Calculated properties

| Compound | Symmetry | Theory | Highest Γ-point phonon frequency of the simulation cell [1/cm] |
|---|---|---|---|
| indium gallium arsenide InGa₃As₄ | Pm | PBEsol | 260.6 |